Computed values

At the LAK + Boltzmann transport level, CsCl-type RhAl(110) capped with a thin melt-quenched TiN layer (areal atomic density of layer 44 nm⁻², 2 samples averaged, 100 Å² periodic surface cell) (remark: the same calculation in r2SCAN missed its lab check on pure metals; a learned potential made the layer; so thin a layer can crystallize, which makes the result depend on the cell; a wider cell would probably scatter more) shows a fraction of drift momentum lost in surface scattering, 1 - p (0 if specular) of 0.500, a direction-averaged (ρ − ρ_bulk)·d per surface of a thick film of 14.65 μΩ cm nm, a dρ/d(1/t) per surface in the thick-film limit, J ∥ [001] of 16.42 μΩ cm nm and a dρ/d(1/t) per surface in the thick-film limit, J ∥ [1-10] of 13.12 μΩ cm nm.
According to r2SCAN with HSE06 band edges + a polaron self-interaction correction, interstitial P in ferroelectric LiNbO3 [R3c] (remark: a lower state may be missing) has a zero-phonon transition energy for hole capture by the q = +2 defect of 4.27 eV, a structural relaxation energy after a defect of charge +2 captures a hole of 0.63 eV, an average phonon energy for hole capture in charge state +2 of 88 meV, a lower bound to the Huang-Rhys S factor for hole capture at a centre in charge state +2 of 7.2, a crossing-point barrier for nonradiative multiphonon hole capture by the center in charge state +2 of 5.23 eV and a 300 K emission peak width (FWHM) for capture of a VBM hole by the +2 charge state of 0.58 eV.
At the BEEF-vdW on rescaled rev-vdW-DF2 geometries level, Cu(111) with subsurface interstitial H (H areal density 2.0 nm⁻², energetically preferred site in the top 2.15 Å of the solid) (remark: the same calculation in rev-vdW-DF2 missed its lab check on pure metals) shows a reaction energy ΔE for 1/2 H2(g) → absorbed H (ΔE < 0 exothermic) of 0.68 eV and an E_rel with respect to H_ads of 0.69 eV.
According to DFT-PBEsol, substitutional Ti on the Al site at the Σ3 (112)[1-10] symmetric tilt grain boundary of CsCl-type IrAl (1 solute atom per 0.88 nm²) (remark: not checked against measurements) has a Rice-Wang embrittlement energy per solute atom, signed negative for embrittlers and positive for cohesion enhancers, solute at its lowest-energy site on either fracture surface of -0.19 eV.